According to binary-encounter-Bethe (BEB) theory on G0W0 levels//ωB97X-D3(BJ), gaseous RhH(PF3)2 (name: hydridobis(trifluorophosphine)rhodium) (remark: not checked against measurements) has a total electron-impact ionization cross section Q_ion(10 eV) of 0.317 Å², a total electron-impact ionization cross section Q_ion(12 eV) of 1.10 Å², a total electron-impact ionization cross section Q_ion(15 eV) of 2.45 Å², a total electron-impact ionization cross section Q_ion(20 eV) of 5.34 Å², a total electron-impact ionization cross section Q_ion(30 eV) of 10.9 Å² and a total electron-impact ionization cross section Q_ion(50 eV) of 16.3 Å².
According to binary-encounter-Bethe (BEB) theory on G0W0 levels//ωB97X-D3(BJ), gaseous TeCl(OMe) (name: chloro(methoxo)tellurium) (remark: not checked against measurements) has a total electron-impact ionization cross section Q_ion(10 eV) of 0.425 Å², a total electron-impact ionization cross section Q_ion(12 eV) of 1.05 Å², a total electron-impact ionization cross section Q_ion(15 eV) of 2.77 Å², a total electron-impact ionization cross section Q_ion(20 eV) of 5.76 Å², a total electron-impact ionization cross section Q_ion(30 eV) of 9.82 Å² and a total electron-impact ionization cross section Q_ion(50 eV) of 12.9 Å².
According to binary-encounter-Bethe (BEB) theory on G0W0 levels//ωB97X-D3(BJ), gaseous RuH(hfac)(CO)2 (name: dicarbonyl(hexafluoroacetylacetonato)hydridoruthenium) (remark: not checked against measurements) has a total electron-impact ionization cross section Q_ion(10 eV) of 0.0639 Å², a total electron-impact ionization cross section Q_ion(12 eV) of 0.775 Å², a total electron-impact ionization cross section Q_ion(15 eV) of 2.29 Å², a total electron-impact ionization cross section Q_ion(20 eV) of 6.72 Å², a total electron-impact ionization cross section Q_ion(30 eV) of 15.7 Å² and a total electron-impact ionization cross section Q_ion(50 eV) of 24.9 Å².
According to binary-encounter-Bethe (BEB) theory on G0W0 levels//ωB97X-D3(BJ), gaseous B(vinyl) (name: vinylboron) (remark: not checked against measurements) has a total electron-impact ionization cross section Q_ion(10 eV) of 0.248 Å², a total electron-impact ionization cross section Q_ion(12 eV) of 0.691 Å², a total electron-impact ionization cross section Q_ion(15 eV) of 1.56 Å², a total electron-impact ionization cross section Q_ion(20 eV) of 3.10 Å², a total electron-impact ionization cross section Q_ion(30 eV) of 5.35 Å² and a total electron-impact ionization cross section Q_ion(50 eV) of 7.02 Å².
According to binary-encounter-Bethe (BEB) theory on G0W0 levels//ωB97X-D3(BJ), gaseous MoOBr3 (name: tribromooxomolybdenum) (remark: not checked against measurements) has a total electron-impact ionization cross section Q_ion(10 eV) of 0.0879 Å², a total electron-impact ionization cross section Q_ion(12 eV) of 0.678 Å², a total electron-impact ionization cross section Q_ion(15 eV) of 3.50 Å², a total electron-impact ionization cross section Q_ion(20 eV) of 8.17 Å², a total electron-impact ionization cross section Q_ion(30 eV) of 13.8 Å² and a total electron-impact ionization cross section Q_ion(50 eV) of 17.8 Å².
At the binary-encounter-Bethe (BEB) theory on G0W0 levels//ωB97X-D3(BJ) level, gaseous InCl(OMe) (name: chloro(methoxo)indium) (remark: not checked against measurements) shows a total electron-impact ionization cross section Q_ion(10 eV) of 0.105 Å², a total electron-impact ionization cross section Q_ion(12 eV) of 0.653 Å², a total electron-impact ionization cross section Q_ion(15 eV) of 2.22 Å², a total electron-impact ionization cross section Q_ion(20 eV) of 4.98 Å², a total electron-impact ionization cross section Q_ion(30 eV) of 8.71 Å² and a total electron-impact ionization cross section Q_ion(50 eV) of 12.0 Å².
According to binary-encounter-Bethe (BEB) theory on G0W0 levels//ωB97X-D3(BJ), gaseous TiCl3(NMe2) (name: trichloro(dimethylamido)titanium) (remark: not checked against measurements) has a total electron-impact ionization cross section Q_ion(10 eV) of 0.0220 Å², a total electron-impact ionization cross section Q_ion(12 eV) of 0.392 Å², a total electron-impact ionization cross section Q_ion(15 eV) of 3.06 Å², a total electron-impact ionization cross section Q_ion(20 eV) of 8.17 Å², a total electron-impact ionization cross section Q_ion(30 eV) of 15.2 Å² and a total electron-impact ionization cross section Q_ion(50 eV) of 20.8 Å².
According to binary-encounter-Bethe (BEB) theory on Hartree-Fock orbitals with an ωB97M-V threshold, gaseous IrBr (name: iridium monobromide) (remark: not checked against measurements) has a total electron-impact ionization cross section Q_ion(10 eV) of 0.177 Å² and a total electron-impact ionization cross section Q_ion(12 eV) of 1.04 Å².
According to binary-encounter-Bethe (BEB) theory on G0W0 levels//ωB97X-D3(BJ), gaseous CoCl(CO)2 (name: dicarbonylchlorocobalt) (remark: not checked against measurements) has a total electron-impact ionization cross section Q_ion(10 eV) of 0.0925 Å², a total electron-impact ionization cross section Q_ion(12 eV) of 0.684 Å², a total electron-impact ionization cross section Q_ion(15 eV) of 1.86 Å², a total electron-impact ionization cross section Q_ion(20 eV) of 3.91 Å², a total electron-impact ionization cross section Q_ion(30 eV) of 7.63 Å² and a total electron-impact ionization cross section Q_ion(50 eV) of 11.2 Å².
According to binary-encounter-Bethe (BEB) theory on G0W0 levels//ωB97X-D3(BJ), gaseous VPhCl3 (name: trichloro(phenyl)vanadium) (remark: not checked against measurements) has a total electron-impact ionization cross section Q_ion(10 eV) of 0.115 Å², a total electron-impact ionization cross section Q_ion(12 eV) of 0.960 Å², a total electron-impact ionization cross section Q_ion(15 eV) of 4.32 Å², a total electron-impact ionization cross section Q_ion(20 eV) of 10.6 Å², a total electron-impact ionization cross section Q_ion(30 eV) of 19.2 Å² and a total electron-impact ionization cross section Q_ion(50 eV) of 26.1 Å².
At the binary-encounter-Bethe (BEB) theory on G0W0 levels//ωB97X-D3(BJ) level, gaseous ZnMe(CH2SiMe3) (name: methyl(trimethylsilylmethyl)zinc) (remark: not checked against measurements) shows a total electron-impact ionization cross section Q_ion(10 eV) of 0.144 Å², a total electron-impact ionization cross section Q_ion(12 eV) of 0.972 Å², a total electron-impact ionization cross section Q_ion(15 eV) of 3.36 Å², a total electron-impact ionization cross section Q_ion(20 eV) of 8.59 Å², a total electron-impact ionization cross section Q_ion(30 eV) of 15.9 Å² and a total electron-impact ionization cross section Q_ion(50 eV) of 21.5 Å².
At the binary-encounter-Bethe (BEB) theory on G0W0 levels//ωB97X-D3(BJ) level, gaseous WBr3 (name: tungsten tribromide) (remark: not checked against measurements) shows a total electron-impact ionization cross section Q_ion(10 eV) of 0.350 Å², a total electron-impact ionization cross section Q_ion(12 eV) of 1.20 Å², a total electron-impact ionization cross section Q_ion(15 eV) of 4.49 Å², a total electron-impact ionization cross section Q_ion(20 eV) of 9.25 Å², a total electron-impact ionization cross section Q_ion(30 eV) of 14.7 Å² and a total electron-impact ionization cross section Q_ion(50 eV) of 18.1 Å².
At the binary-encounter-Bethe (BEB) theory on G0W0 levels//ωB97X-D3(BJ) level, gaseous CMe (name: methylcarbon) (remark: not checked against measurements) shows a total electron-impact ionization cross section Q_ion(10 eV) of 0.0921 Å², a total electron-impact ionization cross section Q_ion(12 eV) of 0.347 Å², a total electron-impact ionization cross section Q_ion(15 eV) of 0.849 Å², a total electron-impact ionization cross section Q_ion(20 eV) of 1.95 Å², a total electron-impact ionization cross section Q_ion(30 eV) of 3.64 Å² and a total electron-impact ionization cross section Q_ion(50 eV) of 5.00 Å².
At the binary-encounter-Bethe (BEB) theory on G0W0 levels//ωB97X-D3(BJ) level, gaseous Ge(SH)4 (name: tetrakis(sulfanyl)germane) (remark: not checked against measurements) shows a total electron-impact ionization cross section Q_ion(10 eV) of 0.0563 Å², a total electron-impact ionization cross section Q_ion(12 eV) of 1.42 Å², a total electron-impact ionization cross section Q_ion(15 eV) of 4.52 Å², a total electron-impact ionization cross section Q_ion(20 eV) of 9.66 Å², a total electron-impact ionization cross section Q_ion(30 eV) of 16.0 Å² and a total electron-impact ionization cross section Q_ion(50 eV) of 20.1 Å².
According to binary-encounter-Bethe (BEB) theory on Hartree-Fock orbitals with an ωB97M-V threshold, gaseous YCl2(NEt2) (name: dichloro(diethylamido)yttrium) (remark: not checked against measurements) has a total electron-impact ionization cross section Q_ion(10 eV) of 0.375 Å², a total electron-impact ionization cross section Q_ion(12 eV) of 0.831 Å², a total electron-impact ionization cross section Q_ion(15 eV) of 3.31 Å², a total electron-impact ionization cross section Q_ion(20 eV) of 8.33 Å², a total electron-impact ionization cross section Q_ion(30 eV) of 15.4 Å² and a total electron-impact ionization cross section Q_ion(50 eV) of 21.4 Å².
According to binary-encounter-Bethe (BEB) theory on G0W0 levels//ωB97X-D3(BJ), gaseous THF (name: tetrahydrofuran) (remark: not checked against measurements) has a total electron-impact ionization cross section Q_ion(10 eV) of 0.0187 Å², a total electron-impact ionization cross section Q_ion(12 eV) of 0.239 Å², a total electron-impact ionization cross section Q_ion(15 eV) of 1.30 Å², a total electron-impact ionization cross section Q_ion(20 eV) of 3.90 Å², a total electron-impact ionization cross section Q_ion(30 eV) of 8.06 Å² and a total electron-impact ionization cross section Q_ion(50 eV) of 11.7 Å².
At the binary-encounter-Bethe (BEB) theory on G0W0 levels//ωB97X-D3(BJ) level, gaseous SnCl3(OPh) (name: trichloro(phenoxo)tin) (remark: not checked against measurements) shows a total electron-impact ionization cross section Q_ion(10 eV) of 0.248 Å², a total electron-impact ionization cross section Q_ion(12 eV) of 0.935 Å², a total electron-impact ionization cross section Q_ion(15 eV) of 3.94 Å², a total electron-impact ionization cross section Q_ion(20 eV) of 10.4 Å², a total electron-impact ionization cross section Q_ion(30 eV) of 19.5 Å² and a total electron-impact ionization cross section Q_ion(50 eV) of 26.8 Å².
According to binary-encounter-Bethe (BEB) theory on G0W0 levels//ωB97X-D3(BJ), gaseous MoCl4(OMe) (name: tetrachloro(methoxo)molybdenum) (remark: not checked against measurements) has a total electron-impact ionization cross section Q_ion(10 eV) of 0.0473 Å², a total electron-impact ionization cross section Q_ion(12 eV) of 0.687 Å², a total electron-impact ionization cross section Q_ion(15 eV) of 3.65 Å², a total electron-impact ionization cross section Q_ion(20 eV) of 9.18 Å², a total electron-impact ionization cross section Q_ion(30 eV) of 16.6 Å² and a total electron-impact ionization cross section Q_ion(50 eV) of 22.4 Å².
At the binary-encounter-Bethe (BEB) theory on G0W0 levels//ωB97X-D3(BJ) level, gaseous TeBr3 (name: tellurium tribromide) (remark: not checked against measurements) shows a total electron-impact ionization cross section Q_ion(10 eV) of 0.157 Å², a total electron-impact ionization cross section Q_ion(12 eV) of 1.51 Å², a total electron-impact ionization cross section Q_ion(15 eV) of 4.86 Å², a total electron-impact ionization cross section Q_ion(20 eV) of 9.61 Å², a total electron-impact ionization cross section Q_ion(30 eV) of 15.1 Å² and a total electron-impact ionization cross section Q_ion(50 eV) of 18.3 Å².
At the binary-encounter-Bethe (BEB) theory on Hartree-Fock orbitals with an ωB97M-V threshold level, gaseous ReO2 (name: rhenium dioxide) (remark: not checked against measurements) shows a total electron-impact ionization cross section Q_ion(10 eV) of 0.00360 Å² and a total electron-impact ionization cross section Q_ion(12 eV) of 0.170 Å².
According to binary-encounter-Bethe (BEB) theory on Hartree-Fock orbitals with an ωB97M-V threshold, gaseous MoCl5(AsH3) (name: (arsine)pentachloromolybdenum) (remark: not checked against measurements; its ionization threshold is unsure) has a total electron-impact ionization cross section Q_ion(10 eV) of 0.0646 Å².
At the binary-encounter-Bethe (BEB) theory on G0W0 levels//ωB97X-D3(BJ) level, gaseous BH2(NiPr2) (name: (diisopropylamino)borane) (remark: not checked against measurements) shows a total electron-impact ionization cross section Q_ion(10 eV) of 0.0715 Å², a total electron-impact ionization cross section Q_ion(12 eV) of 0.417 Å², a total electron-impact ionization cross section Q_ion(15 eV) of 2.39 Å², a total electron-impact ionization cross section Q_ion(20 eV) of 7.50 Å², a total electron-impact ionization cross section Q_ion(30 eV) of 15.0 Å² and a total electron-impact ionization cross section Q_ion(50 eV) of 21.1 Å².
According to binary-encounter-Bethe (BEB) theory on G0W0 levels//ωB97X-D3(BJ), gaseous SrI2 (name: strontium diiodide) (remark: not checked against measurements) has a total electron-impact ionization cross section Q_ion(10 eV) of 0.697 Å², a total electron-impact ionization cross section Q_ion(12 eV) of 3.45 Å², a total electron-impact ionization cross section Q_ion(15 eV) of 7.06 Å², a total electron-impact ionization cross section Q_ion(20 eV) of 11.0 Å², a total electron-impact ionization cross section Q_ion(30 eV) of 15.0 Å² and a total electron-impact ionization cross section Q_ion(50 eV) of 16.4 Å².
According to binary-encounter-Bethe (BEB) theory on G0W0 levels//ωB97X-D3(BJ), gaseous PMe2(SMe) (name: (methanethiolato)dimethylphosphine) (remark: not checked against measurements) has a total electron-impact ionization cross section Q_ion(10 eV) of 0.515 Å², a total electron-impact ionization cross section Q_ion(12 eV) of 1.48 Å², a total electron-impact ionization cross section Q_ion(15 eV) of 3.53 Å², a total electron-impact ionization cross section Q_ion(20 eV) of 7.80 Å², a total electron-impact ionization cross section Q_ion(30 eV) of 13.5 Å² and a total electron-impact ionization cross section Q_ion(50 eV) of 17.5 Å².
According to binary-encounter-Bethe (BEB) theory on G0W0 levels//ωB97X-D3(BJ), gaseous AgI (name: silver monoiodide) (remark: not checked against measurements) has a total electron-impact ionization cross section Q_ion(10 eV) of 0.676 Å², a total electron-impact ionization cross section Q_ion(12 eV) of 2.05 Å², a total electron-impact ionization cross section Q_ion(15 eV) of 4.02 Å², a total electron-impact ionization cross section Q_ion(20 eV) of 6.73 Å², a total electron-impact ionization cross section Q_ion(30 eV) of 9.87 Å² and a total electron-impact ionization cross section Q_ion(50 eV) of 11.7 Å².
At the binary-encounter-Bethe (BEB) theory on G0W0 levels//ωB97X-D3(BJ) level, gaseous Fe(OH)2 (name: dihydroxoiron) (remark: not checked against measurements) shows a total electron-impact ionization cross section Q_ion(10 eV) of 0.0148 Å², a total electron-impact ionization cross section Q_ion(12 eV) of 0.235 Å², a total electron-impact ionization cross section Q_ion(15 eV) of 1.12 Å², a total electron-impact ionization cross section Q_ion(20 eV) of 2.68 Å², a total electron-impact ionization cross section Q_ion(30 eV) of 4.90 Å² and a total electron-impact ionization cross section Q_ion(50 eV) of 7.07 Å².
According to binary-encounter-Bethe (BEB) theory on G0W0 levels//ωB97X-D3(BJ), gaseous AsH(OH) (name: hydrido(hydroxo)arsenic) (remark: not checked against measurements) has a total electron-impact ionization cross section Q_ion(10 eV) of 0.186 Å², a total electron-impact ionization cross section Q_ion(12 eV) of 0.540 Å², a total electron-impact ionization cross section Q_ion(15 eV) of 1.35 Å², a total electron-impact ionization cross section Q_ion(20 eV) of 2.75 Å², a total electron-impact ionization cross section Q_ion(30 eV) of 4.69 Å² and a total electron-impact ionization cross section Q_ion(50 eV) of 6.15 Å².
According to binary-encounter-Bethe (BEB) theory on G0W0 levels//ωB97X-D3(BJ), gaseous Hf(NH2)3(NMe2) (name: triamido(dimethylamido)hafnium) (remark: not checked against measurements) has a total electron-impact ionization cross section Q_ion(10 eV) of 0.628 Å², a total electron-impact ionization cross section Q_ion(12 eV) of 1.92 Å², a total electron-impact ionization cross section Q_ion(15 eV) of 4.48 Å², a total electron-impact ionization cross section Q_ion(20 eV) of 9.48 Å², a total electron-impact ionization cross section Q_ion(30 eV) of 16.2 Å² and a total electron-impact ionization cross section Q_ion(50 eV) of 21.7 Å².
At the binary-encounter-Bethe (BEB) theory on G0W0 levels//ωB97X-D3(BJ) level, gaseous Rh(SiH3)(CO)4 (name: tetracarbonyl(silyl)rhodium) (remark: not checked against measurements) shows a total electron-impact ionization cross section Q_ion(10 eV) of 0.237 Å², a total electron-impact ionization cross section Q_ion(12 eV) of 1.10 Å², a total electron-impact ionization cross section Q_ion(15 eV) of 2.95 Å², a total electron-impact ionization cross section Q_ion(20 eV) of 7.01 Å², a total electron-impact ionization cross section Q_ion(30 eV) of 13.9 Å² and a total electron-impact ionization cross section Q_ion(50 eV) of 19.9 Å².
According to binary-encounter-Bethe (BEB) theory on G0W0 levels//ωB97X-D3(BJ), gaseous VI3 (name: vanadium triiodide) (remark: not checked against measurements) has a total electron-impact ionization cross section Q_ion(10 eV) of 0.139 Å², a total electron-impact ionization cross section Q_ion(12 eV) of 2.14 Å², a total electron-impact ionization cross section Q_ion(15 eV) of 6.12 Å², a total electron-impact ionization cross section Q_ion(20 eV) of 11.0 Å², a total electron-impact ionization cross section Q_ion(30 eV) of 16.6 Å² and a total electron-impact ionization cross section Q_ion(50 eV) of 19.6 Å².
According to binary-encounter-Bethe (BEB) theory on G0W0 levels//ωB97X-D3(BJ), gaseous BH (name: boron monohydride) (remark: not checked against measurements) has a total electron-impact ionization cross section Q_ion(10 eV) of 0.0480 Å², a total electron-impact ionization cross section Q_ion(12 eV) of 0.403 Å², a total electron-impact ionization cross section Q_ion(15 eV) of 0.877 Å², a total electron-impact ionization cross section Q_ion(20 eV) of 1.53 Å², a total electron-impact ionization cross section Q_ion(30 eV) of 2.39 Å² and a total electron-impact ionization cross section Q_ion(50 eV) of 2.87 Å².
At the binary-encounter-Bethe (BEB) theory on G0W0 levels//ωB97X-D3(BJ) level, gaseous SiMe(CF3) (name: methyl(trifluoromethyl)silicon) (remark: not checked against measurements) shows a total electron-impact ionization cross section Q_ion(10 eV) of 0.0768 Å², a total electron-impact ionization cross section Q_ion(12 eV) of 0.445 Å², a total electron-impact ionization cross section Q_ion(15 eV) of 1.14 Å², a total electron-impact ionization cross section Q_ion(20 eV) of 3.11 Å², a total electron-impact ionization cross section Q_ion(30 eV) of 6.61 Å² and a total electron-impact ionization cross section Q_ion(50 eV) of 9.90 Å².